rock-salt gallium mononitride | PBEsol, with HSE06's band energies | acoustic-phonon share of the inverse hole mobility 1/μh (nearest 5%) 35 % | hole momentum relaxation time 32 fs | mobility of holes along the most favourable axis, computed using full matrix elements 92 cm²/(V s) | magnitude of the thermoelectric power α for hole doping of 10¹⁸ cm⁻³ within that model 650 μV K⁻¹ | hole density-of-states effective mass (HSE06 bands) 5.40 m_e | weighted mobility of holes 1200 cm²/(V s)
CuBS2 (space group No. 122), carriers: holes | PBEsol, with HSE06's band energies | acoustic-phonon share of the inverse hole mobility 1/μh (nearest 5%) 10 % | hole density-of-states effective mass (HSE06 bands) 0.80 m_e
TlNdSe2 (space group R-3m), carriers: holes | PBEsol, with HSE06's band energies | acoustic-phonon share of the inverse hole mobility 1/μh (nearest 5%) 0.00 % | hole density-of-states effective mass (HSE06 bands) 0.27 m_e
InS (space group Pnnm) | PBEsol, with HSE06's band energies | acoustic-phonon share of the inverse hole mobility 1/μh (nearest 5%) 5 % | hole momentum relaxation time 22 fs | mobility of holes along the most favourable axis, computed using full matrix elements 89 cm²/(V s) | magnitude of the thermoelectric power α for hole doping of 10¹⁸ cm⁻³ within that model 450 μV K⁻¹ | hole density-of-states effective mass (HSE06 bands) 1.04 m_e | hole weighted mobility μw (mobility × DOS mass^(3/2)) 70 cm²/(V s)
Al2InSb3 (space group No. 156), carriers: holes | PBEsol, with HSE06's band energies | acoustic-phonon share of the inverse hole mobility 1/μh (nearest 5%) 10 % | hole density-of-states effective mass (HSE06 bands) 0.29 m_e
ZrBr2 (space group P63/mmc), carriers: holes | PBEsol, with HSE06's band energies | acoustic-phonon share of the inverse hole mobility 1/μh (nearest 5%) 10 % | hole density-of-states effective mass (HSE06 bands) 1.13 m_e
ZnSrOTe (space group No. 156), carriers: holes | PBEsol, with HSE06's band energies | acoustic-phonon share of the inverse hole mobility 1/μh (nearest 5%) 10 % | hole density-of-states effective mass (HSE06 bands) 0.48 m_e
ruthenium dibromide (space group No. 164), carriers: holes | PBEsol, with HSE06's band energies | acoustic-phonon share of the inverse hole mobility 1/μh (nearest 5%) 40 % | hole density-of-states effective mass (HSE06 bands) 6.39 m_e
HgCd2BeTe4 (space group I-42m) | PBEsol, with HSE06's band energies | acoustic-phonon share of the inverse hole mobility 1/μh (nearest 5%) 5 % | hole momentum relaxation time 34 fs | hole mobility μh along the tetragonal, trigonal or hexagonal c axis 110 cm²/(V s) | mobility of holes along the most favourable axis, computed using full matrix elements 110 cm²/(V s) | magnitude of the thermoelectric power α for hole doping of 10¹⁸ cm⁻³ within that model 430 μV K⁻¹ | hole density-of-states effective mass (HSE06 bands) 0.53 m_e
Al2AgAsTe2 (space group No. 119), carriers: holes | PBEsol, with HSE06's band energies | acoustic-phonon share of the inverse hole mobility 1/μh (nearest 5%) 5 % | hole density-of-states effective mass (HSE06 bands) 0.41 m_e
GeSi (space group No. 187), carriers: holes | PBEsol, with HSE06's band energies | acoustic-phonon share of the inverse hole mobility 1/μh (nearest 5%) 30 % | hole density-of-states effective mass (HSE06 bands) 0.28 m_e
MgZn3Se4 (space group I-42m), carriers: holes | PBEsol, with HSE06's band energies | acoustic-phonon share of the inverse hole mobility 1/μh (nearest 5%) 10 % | hole density-of-states effective mass (HSE06 bands) 1.16 m_e
WTeSe (space group P63mc), carriers: holes | PBEsol, with HSE06's band energies | acoustic-phonon share of the inverse hole mobility 1/μh (nearest 5%) 40 % | hole density-of-states effective mass (HSE06 bands) 0.75 m_e
tungsten sulfide selenide (space group No. 187), carriers: holes | PBEsol, with HSE06's band energies | acoustic-phonon share of the inverse hole mobility 1/μh (nearest 5%) 60 % | hole density-of-states effective mass (HSE06 bands) 0.61 m_e
MgBe3Te4 (space group I-42m), carriers: holes | PBEsol, with HSE06's band energies | acoustic-phonon share of the inverse hole mobility 1/μh (nearest 5%) 5 % | hole density-of-states effective mass (HSE06 bands) 0.51 m_e
LaTlS2 (space group No. 166), carriers: holes | PBEsol, with HSE06's band energies | acoustic-phonon share of the inverse hole mobility 1/μh (nearest 5%) 0.00 % | hole density-of-states effective mass (HSE06 bands) 0.40 m_e